Simulation summary

## La on Hf's site in a stack of orthorhombic Hf0.5Zr0.5O2 between TiN(111) electrodes, 7.7 Å from the electrode's outer plane at interface 2, in the orthorhombic Hf0.5Zr0.5O2, at a site bonded to 7 O, 6.3×10¹³ per cm²
LAK results
remark: one site in one model; far spins add noise; not checked against measurements
defect formation energy with EF fixed at the electrode's Fermi level and bulk dhcp La and hcp Hf as reservoirs: 0.42 eV

## V_N in a TiN(001)/a-HfO2/TiN(001) stack, 4.2 Å inside the electrode from interface 1, at a site bonded to 6 Ti, 8.6×10¹³ per cm²
PBEsol results
remark: one site in one model; not checked against measurements
formation energy at the Fermi energy of the electrode, using the N2 molecule as the chemical potential reference: 2.71 eV

## O interstitial in a TaN(001)/amorphous SiO2/TaN(001) stack with 4.0 additional O per nm², 3.3 Å inside the electrode from interface 1, 8.0×10¹³ per cm²
LAK results
remark: one site in one model; not checked against measurements
formation energy at the Fermi energy of the electrode, using the O2 molecule as the chemical potential reference: -2.16 eV

## V_O in Pt(111)/a-Al2O3/Pt(111), 9.0 Å from the electrode's outer plane at interface 2, in the amorphous Al2O3, at a site bonded to 3 Al, 9.9×10¹³ per cm²
r²SCAN results
remark: one site in one model; includes a wider rearrangement of the stack; not checked against measurements
formation energy at the Fermi energy of the electrode, using the O2 molecule as the chemical potential reference: 2.60 eV
O scavenging energy, site to electrode interstitial (negative if favorable): 3.48 eV
segregation energy of this site's O to the nearer interface (negative = segregation favored): 1.27 eV